Simulation summary

r2SCAN+rVV10 run on GeSi2O6 (Pnma, orthorhombic) finished: density = 4.94 g/cm³, decomposition energy (negative if stable) = 115 meV per atom, E_coh = 5.95 eV/atom
r2SCAN run on CaHg2O2 (P63/mmc) finished: density = 8.02 g/cm³, decomposition energy (negative if stable) = 32 meV per atom, E_coh = 3.24 eV/atom
r2SCAN+U run on NiAlCrO4 (Imma) finished: density = 4.92 g/cm³, decomposition energy (negative if stable) = 4 meV per atom
r2SCAN+rVV10 run on UB6O12 (R-3, rhombohedral) finished: density = 3.86 g/cm³, decomposition energy (negative if stable) = 77 meV per atom, E_coh = 6.75 eV/atom
r2SCAN+rVV10 run on Hg7Te (P-4m2, tetragonal) finished: density = 11.79 g/cm³, E_coh = 0.93 eV/atom, N(EF) = 0.30 per eV per atom
BEEF-vdW run on Cr2Zr2SiO12 (Pbcn) finished: density = 2.91 g/cm³, decomposition energy (negative if stable) = 11 meV per atom
HSE06 run on Si7C5 (Pmc21, orthorhombic) finished: density = 3.10 g/cm³, decomposition energy (negative if stable) = 184 meV per atom
r2SCAN run on GdAg7NbV7O8F32 (P1) finished: density = 4.73 g/cm³, E_coh = 4.69 eV/atom, N(EF) = 0.24 per eV per atom
r2SCAN+rVV10 run on Ba2Cu (P-3m1, trigonal) finished: density = 4.01 g/cm³, decomposition energy (negative if stable) = 108 meV per atom, E_coh = 2.76 eV/atom, N(EF) = 0.93 per eV per atom
r2SCAN+rVV10 run on Sn2(BF4)F3 (P3m1), no spin finished: density = 3.78 g/cm³, E_coh = 4.65 eV/atom
r2SCAN+U run on Cu3TiO4 (P-1, triclinic) finished: density = 5.45 g/cm³, decomposition energy (negative if stable) = 45 meV per atom
r2SCAN run on CrB2 (R-3m, rhombohedral) finished: density = 4.86 g/cm³, decomposition energy (negative if stable) = 118 meV per atom, E_coh = 5.52 eV/atom, N(EF) = 0.12 per eV per atom [observed: CrB2 (AlB2 type, P6/mmm): density = 5.16 g/cm³ (X-ray density)]
r2SCAN run on NiPt6Zn2 (C2/m, monoclinic) finished: density = 17.36 g/cm³, decomposition energy (negative if stable) = 21 meV per atom, E_coh = 4.95 eV/atom, N(EF) = 0.53 per eV per atom
r2SCAN+rVV10 run on Li4HgSn3F18 (R-3) finished: density = 5.08 g/cm³, decomposition energy (negative if stable) = 2 meV per atom, E_coh = 4.11 eV/atom
r2SCAN+rVV10 run on Ta2O5 (Cmmm, orthorhombic) finished: density = 6.46 g/cm³, decomposition energy (negative if stable) = 69 meV per atom, E_coh = 7.48 eV/atom [observed: Ta2O5 (phase not stated): cohesive energy = 7.16 eV per atom (atomization enthalpy at 298 K, from measured heats, thermochemical cycle); Ta2O5 (rhombic): density = 8.2 g/cm³]
r2SCAN run on CsYSe2 (P63/mmc, hexagonal) finished: density = 4.85 g/cm³, decomposition energy (negative if stable) = -80 meV per atom, E_coh = 4.50 eV/atom